Computed values

Ir (space group Fm-3m), adsorbed atomic H on the (111) surface, unreconstructed, with the B step (close-packed, with a triangular microfacet), on the vicinal (332) surface with terraces 12.5 Å wide, one H per 8.1 Å of step, with H at the step, bonded to 1 Ir of the step's edge by RPBE on rescaled PBEsol geometries (remark: not checked against measurements; a single point with large forces left, so relaxing it would change the energy) → relative energy ΔE with respect to the most favorable terrace site -0.04 eV